First-principles data

| formula | system | functional | remark | result |
|---|---|---|---|---|
| β-Si$_{3}$N$_{4}$(10-10) slab with 3.0 HCl adsorbed per nm² of its initially bare face | surface unit cell of 1.32 nm² | r²SCAN+rVV10 | a rebuilt layer, which a real surface needn't reach; from a provisional projection | ⟨ICOHP⟩ of intact N–Si back bonds, before modification, surface N sites taking up 1 added H -10.63 eV; back-bond strength as mean ICOHP after modification, intact N–Si bonds of surface N bonded to 1 added H -8.54 eV |
| Br/Si(100), coverage 10.2 Br nm⁻², adsorbed on the clean p(2×2) buckled-dimer reconstruction | surface unit cell of 1.18 nm² | r²SCAN+rVV10 | a rebuilt layer, which a real surface needn't reach; from a provisional projection | mean ICOHP in the starting surface of the silicon–silicon back bonds that remain intact, surface Si subsequently bonded to 1 added Br -5.49 eV; post-modification mean ICOHP of surviving Si-Si back bonds at surface Si bonded to 1 added Br -5.29 eV |